Compound, Case, Functional, Remark, ⁷¹Ga quadrupole coupling C_Q (eQV_zz/h) [MHz], Electric field gradient asymmetry parameter
"In-Ga-Zn oxide (amorphous, 2:3:1 metal atomic ratio)", "Ga atom (bonded to 4 O; 2.95 Å from the defect) at an O vacancy (charge +2; the missing O was bonded to 2 In, 1 Ga and 1 Zn; nearest metals In at 2.3 Å, Zn at 2.3 Å, In at 2.9 Å, Ga at 2.9 Å and Ga at 3.4 Å)", DFT (r2SCAN), such values missed their lab check; a learned potential made the glass, -23.0, 0.10